DFT-r2SCAN predicts that the NbNi6Al (111) surface [P4/mmm, tetragonal] (treated as non-magnetic) has a γ_surf of 2.62 J/m^2.
DFT-r2SCAN predicts that the (10-1) surface of Fe6Ga5 [C2/m] has a γ_surf of 1.65 J/m^2.
DFT-r2SCAN gives the Li4Ti5O12 (010) surface [C2/c, monoclinic] a γ_surf of 1.05 J/m^2.
DFT-r2SCAN gives the α-Bi2Sn2O7 (100) surface [Cc, monoclinic] (remark: may be polar) a γ_surf of 1.13 J/m^2.
DFT-r2SCAN gives the Ba3SrCa2Mo2O12 (001) surface [P-4m2, tetragonal] a γ_surf of 1.01 J/m^2.
DFT-r2SCAN gives the (31-1) surface of Mg2PtTi2O8 [C2/m] a γ_surf of 1.14 J/m^2.
DFT-r2SCAN gives the Zr7O2N6 (0001) surface [P6_3/mmc, hexagonal] a γ_surf of 0.11 J/m^2.
DFT-r2SCAN gives the ZrCu4Al (100) surface [F-43m, cubic] a γ_surf of 1.80 J/m^2.
r2SCAN+U gives the Ba8Ni3Ta4O24 (0001) surface [R-3m, rhombohedral] (treated as non-magnetic) a γ_surf of 0.74 J/m^2.
DFT-r2SCAN gives the NdTmO2Te (103) surface [I4mm, tetragonal] a γ_surf of 0.81 J/m^2.
r2SCAN+rVV10 gives the Li2Ba2AgAsTe2 (01-12) surface [P3m1, trigonal] a γ_surf of 0.52 J/m^2.
r2SCAN+rVV10 predicts that the (001) surface of Nb5Hg2Te2 [I4/mmm] has a γ_surf of 0.31 J/m^2.
r2SCAN+rVV10 predicts that the Tl2InAlP4 (101) surface [I-4, tetragonal] has a γ_surf of 0.77 J/m^2.
DFT-r2SCAN gives the Zn8Ga4NbSb3N16 (11-1) surface [P1, triclinic] (remark: may be polar) a γ_surf of 1.38 J/m^2.
DFT-r2SCAN predicts that the CuAu5In (101) surface [P2_1/m, monoclinic] has a γ_surf of 0.84 J/m^2.
r2SCAN+rVV10 predicts that the Ac3AgS2 (001) surface [P4/nmm, tetragonal] has a γ_surf of 0.41 J/m^2.
r2SCAN+rVV10 gives the PbLu6Bi9Te24 (001) surface [Cm, monoclinic] a γ_surf of 0.16 J/m^2.
DFT-PBEsol gives the La4MgNi (111) surface [F-43m, cubic] (different cut, spin-unpolarized) a γ_surf of 0.97 J/m^2.
DFT-r2SCAN predicts that the Ti4C3Sb (0001) surface [P6_3/mmc, hexagonal] has a γ_surf of 0.86 J/m^2.
DFT-r2SCAN predicts that the (110) surface of KNaB2Te2O10 [C2] has a γ_surf of 0.18 J/m^2.
DFT-r2SCAN gives the Ni3IrAs4S4 (001) surface [P1, triclinic] (treated as non-magnetic) a γ_surf of 0.61 J/m^2.
r2SCAN+D4 predicts that the LaBiOS2 (100) surface [C2/m, monoclinic] has a γ_surf of 0.16 J/m^2.
r2SCAN+rVV10 predicts that the BaSi7P10 (010) surface [P1, triclinic] (remark: may be polar) has a γ_surf of 0.99 J/m^2.
DFT-r2SCAN predicts that the WRe3C2 (10-11) surface [P-6m2, hexagonal] has a γ_surf of 3.76 J/m^2.
r2SCAN+rVV10 predicts that the (103) surface of Zr2Si [I4/mcm] has a γ_surf of 2.47 J/m^2.
DFT-r2SCAN predicts that the (001) surface of CsYScThTe2 [P4mm] (another cut) has a γ_surf of 0.46 J/m^2.
DFT-r2SCAN predicts that the Ra3GaN3 (110) surface [P4/mmm, tetragonal] has a γ_surf of 0.31 J/m^2.
DFT-r2SCAN predicts that the (310) surface of Al3O4(OH) [C2, monoclinic] (remark: may be polar) has a γ_surf of 1.66 J/m^2.
DFT-r2SCAN predicts that the NbNi (01-12) surface [R-3m, rhombohedral] has a γ_surf of 2.59 J/m^2.
DFT-r2SCAN predicts that the (0001) surface of Zr5Al3C [P63/mcm] has a γ_surf of 1.93 J/m^2.
DFT-r2SCAN gives the CaCu4Zn5In2 (101) surface [P4/mbm, tetragonal] a γ_surf of 1.07 J/m^2.
r2SCAN+U predicts that the (110) surface of Sr2CuO3 [Immm] has a γ_surf of 0.95 J/m^2.